Calculated properties

- Ge2Si2O7 in C2/c, No. 15: DFT-r2SCAN rigidity modulus 25 GPa, modulus of elasticity 56 GPa
- Ni2SiO4 spinel: DFT-HSE06 theoretical bandgap 5.1 eV
- tetragonal HfO2(001)/rhombohedral Ga2O3(0001) junction: r2SCAN+rVV10 interface separation energy 1.30 J m⁻², minimum interfacial distance 1.89 Å, interface dipole 0.122 eV
- V3N2 in R-3c: r2SCAN+rVV10 mean atomic volume 10 Å^3/atom